Calculated properties

- CaP2Se6Sn (Pc): r²SCAN ρ_calc 4.43 g/cm³, decomposition energy (negative if stable) 9 meV/atom, cohesive energy per atom 3.40 eV atom⁻¹
- GeSb3Zr2 (P-4m2): r²SCAN ΔE_f -0.6 eV atom⁻¹
- barium chlorite (Ba(ClO2)2) (C2): r²SCAN ΔE_f -0.8 eV atom⁻¹; vs observed: Ba(ClO2)2 (phase not stated): formation enthalpy = -662 kJ/mol (298.15 K)
- arsenious sulfide (As2S3) (Cmc2_1): r²SCAN+rVV10 ΔE_f -0.2 eV atom⁻¹; vs observed: As2S3 (orpiment, P21/c): formation enthalpy = -83 kJ/mol (single crystal, 298 K)
- calcite-type indium(III) borate, temperature: 300, bands: hse06, carriers: holes, doping: 19: AMSET (r²SCAN's bands fitted to HSE06's, with spin-orbit coupling) POP share of the total hole scattering rate at 300 K (pure crystal) 94 %, polar optical phonon scattering rate of holes in the pure crystal at 300 K 213.8 per ps, AMSET-predicted p-type electrical conductivity at a carrier density of 10¹⁹ cm⁻³ and T = 300 K 8 S/cm, AMSET-predicted Seebeck coefficient α at n_h = 10¹⁹ cm⁻³ and T = 300 K 475 uV/K
- O18Pr4Rh5Sc3 (P2_1), treated as non-magnetic: r²SCAN atomic volume 12 Å³/atom
- LiSbSe2 (C2/c): HSE06 atomic volume 24 Å³/atom
- Ba3Ge2C6H3 (R3m): r²SCAN resistivity ρ at 300 K 18 μΩ·cm
- CsK2BiO4 (Pmn21): a learned potential, harmonic, on a structure that the potential relaxed and DFT didn't lowest Γ-point optical phonon frequency from a machine-learned potential (negative if imaginary) 38 cm-1, highest Γ-point phonon frequency without LO-TO splitting (machine-learning potential) 637 cm-1, lowest phonon frequency at cell-doubling wavevectors from a machine-learning potential (negative if imaginary) -27 cm-1, most negative phonon frequency (MLIP, 0 if no imaginary modes) -27 cm-1, maximum phonon frequency (machine-learning potential) 650 cm-1
- B4OsSr (Cmmm): r²SCAN (remark: the magnetic order is undecided) maximum local magnetic moment 0.21 μB, saturation magnetic polarisation J_s 0.00 T, absolute spin polarisation at the Fermi level 0.0 %, magnetic energy difference ΔE = E_other − E_FM (lowest-energy other order) -4 meV per magnetic atom
- NaSrLaBr6 (P-31c): r²SCAN ρ_calc 3.75 g/cm³, cohesive energy per atom 3.83 eV atom⁻¹
- BaPtSn (P-6m2): r²SCAN atomic volume 30 Å³/atom
- titanium diantimonide (TiSb2) (I4/mcm): isotropic Eliashberg theory in PBEsol isotropic Eliashberg T_c 0.0 K
- AlSn2Cl7 (P31m): rev-vdW-DF2 atomic volume 30 Å³/atom
- ZrMoO2Cl4 (C2/m): r²SCAN+D4 total magnetic moment per atom 0.0 μ_B/atom
- SrTh2N2H4 (I4/mmm): r²SCAN total magnetic moment per atom 0.0 μ_B/atom